When tetragonal Sr$_2$NiO$_3$Cl (space group P4/nmm, no. 129) is calculated with DFT (PBEsol), the transverse wave speed c$_T$ in a polycrystalline solid is 2.897 km s⁻¹ and the Debye temperature Θ$_D$ from the average sound velocity is 388.5 K.

When monoclinic Mg$_2$AgGaTe$_3$Se (space group Cc, no. 9) is calculated with PET-OMat-S (machine-learned potential), the transverse wave speed c$_T$ in a polycrystalline solid is 1.770 km s⁻¹ and the Debye temperature Θ$_D$ from the average sound velocity is 187.5 K.